Computed values

Within vdW-DF2, BuPO3H2 adsorbed on Ru(0001), with a full layer of H in fcc hollows (coverage 0.63 per nm², intact) (remark: not checked against measurements) is found to have an adsorption energy (negative if bound) of -0.63 eV.
H trapped at a vacancy of Mo in MoP [P-6m2] (H next to 2 Mo) was studied in RPBE on rescaled r²SCAN geometries (remark: not checked against measurements), where its binding energy of interstitial H to the vacancy (positive if they attract, without zero-point energy) equals 0.49 eV and its binding energy of interstitial H to the vacancy (positive if they attract, with zero-point energy from r2SCAN) equals 0.51 eV.